Simulation summary

PBE+D3(BJ) run on Mo2S3Se (space group P-3m1) finished: lattice constant a = 3.179 Å, c = 24.47 Å
RPBE+D3 run on InGaNAs (space group P3m1), (11-20) surface, 5.6 Å film finished: computed band-gap energy = 0.28 eV
PBE+rVV10L run on Nb3Mo4 (space group C2/m), (001) surface, 21.3 Å film finished: computed band-gap energy = 0.00 eV
PBE run on HfZrSi2O8 (space group I-4m2), Ge substituting for Si (site 1 of 2), 1 in 6 finished: lattice constant a = 6.678 Å, c = 6.068 Å, average distance from the impurity site to the 4 nearest atoms = 1.746 Å, volumetric strain based on volume per atom = 1.349 %
PBE run on ScGaO3 (space group R3c), (11-20) surface, 10.5 Å film finished: E_vac − E_CBM = 4.14 eV
LDA run on ScSbSe2Te (space group R3m), sheet, 3 layers (remark: doubtful) finished: E_vac − E_F = 5.90 eV
revPBE run on (100) Al3 As2 P1 surface (space group No. 119), thickness t = 4.0 Å (remark: doubtful: it includes the strain energy of another functional's geometry) finished: surface formation energy = 0.53 J/m^2
r2SCAN run on (100) Al5 Ni2 surface (space group No. 12), thickness t = 4.4 Å finished: D(E) averaged from about 0.2 eV below to about 0.2 eV above E_F = 0.538 states/eV per atom
r2SCAN+rVV10 run on MnCl2 (space group C2/m), Se substituting for Cl, 1 in 24 (remark: doubtful: it includes the strain energy of another functional's geometry) finished: substitutional energy = 2.45 eV
PBE+D3(BJ) run on BiSbSeTe2, neutral Te vacancy (next to 3 Sb) in a sheet, 35-atom cell finished: E_vac − E_CBM = 4.26 eV
PBE run on Ge2 Si5 (space group No. 74), substitutional carbon on the germanium site, doped with 12.5% carbon finished: lattice constant a = 3.868 Å, lattice parameter b = 27.02 Å, c = 5.451 Å, average distance from the impurity site to the 4 nearest atoms = 2.062 Å, volumetric strain based on volume per atom = -4.415 %
PBE+D3 run on ordered AlP0.2As0.8 (space group No. 8), neutral antisite phosphorus on the arsenic sublattice (site 4 of 4), 30-atom supercell finished: computed widest band gap in the vicinity of the Fermi level = 1.446 eV, computed highest occupied to lowest unoccupied eigenvalue gap = 1.446 eV
PW91 run on (010) In1 Te1 surface (space group No. 12), thickness t = 8.8 Å (remark: doubtful: it includes the strain energy of another functional's geometry) finished: surface formation energy = 0.06 J/m^2
r2SCAN run on TiVCN (space group P4/mmm) finished: D(E) averaged from about 0.2 eV below to about 0.2 eV above E_F = 0.521 states/eV per atom, average electron speed at the Fermi level = 4.843 10⁵ m/s
HSE06 run on Ge1 Se2, neutral germanium monovacancy in a sheet, 36-atom supercell finished: ionization energy = 5.73 eV
r2SCAN run on ordered Sn0.125Si0.375Ge0.5 (space group No. 8), substitutional boron on the silicon site (site 2 of 3), doped with 8.33% boron finished: lattice constant a = 13.27 Å, lattice parameter b = 3.952 Å, c = 6.922 Å, average distance from the impurity site to the 4 nearest atoms = 2.158 Å, volumetric strain based on volume per atom = -2.621 %
LDA run on (010) monoclinic HfO2 surface, thickness t = 7.8 Å finished: E_vac − E_CBM = 1.56 eV [experimental value: HfO2 (phase not stated): electron affinity 2.5 eV]
SevenNet-l3i5 (machine-learned potential) run on Al3 As2 Sb1 (space group No. 44) finished: average volume per atom = 26.1 Å^3/atom
PBE run on SnSi4C5 (space group Cm) finished: computed band-gap energy = 0.32 eV
PBEsol run on B1 P1 (space group No. 44), neutral boron monovacancy, biaxial ε_∥ = -1.2% on (110), 32 atoms/cell (remark: doubtful: the moment doesn't fit the electron count, so bands are partly filled on this k-mesh) finished: total magnetic moment per cell = 1.519 μ_B, largest single-site spin moment (m_max) = 0.130 μ_B
rev-vdW-DF2 run on PdAs2 (space group I4/mmm), sheet, 3 layers finished: E_vac − E_F = 4.69 eV
PBE run on Al3 In2 N6 Sc1 (space group No. 156) (remark: doubtful) finished: low-frequency dielectric constant = 11.9
PBE run on Ba2CaWO6 (space group I4/m), K substituting for Ba, 1 in 6 (remark: doubtful: the moment doesn't fit the electron count, so bands are partly filled on this k-mesh) finished: total magnetic moment per cell = 0.791 μ_B, largest single-site spin moment (m_max) = 0.099 μ_B
PBEsol run on ordered InP0.5As0.5 (space group No. 166) finished: E_form = -0.05 eV atom⁻¹
PET-MAD-S 1.6 (machine-learned potential) run on (100) C1 Nb2 surface (space group No. 62), thickness t = 21.7 Å finished: surface formation energy = 3.19 J/m^2
r2SCAN+D3(BJ) run on Cd2 Ge1 Li4 O8 Si1 (space group No. 6) (remark: doubtful: it includes the strain energy of another functional's geometry) finished: E_form = -2.21 eV atom⁻¹
SevenNet-l3i5 (machine-learned potential) run on Ba1 O10 Pb3 S2 (space group No. 8) finished: average volume per atom = 17.3 Å^3/atom
LDA run on CuI (space group P3m1), sheet, 1 layer finished: cleaving energy = 0.15 J/m^2
GFN1-xTB (tight binding) run on Mo1 Nb1 S8 W2 (space group No. 187) (remark: doubtful: it relaxed to a cell whose proportions differ from the given one's by over 8%) finished: bulk modulus = 59 GPa
HSE06@PBE run on Bi3 Sb1 Te6 (space group No. 6), atomically thin sheet, 1L finished: computed lowest direct bandgap = 1.522 eV
LDA run on MgCdZnO3 (space group Cm), Ag substituting for Cd (site 1 of 2), 16.7% Ag finished: total magnetic moment per cell = 1 μ_B, largest single-site spin moment (m_max) = 0.295 μ_B
PBEsol run on Fe4 Sc1 Y1 (space group No. 216), neutral yttrium monovacancy, 24-atom supercell finished: avg. 1NN radial relaxation around the defect (+ outward, − inward) = -0.076 Å, maximum displacement of a host atom from its unrelaxed position = 0.355 Å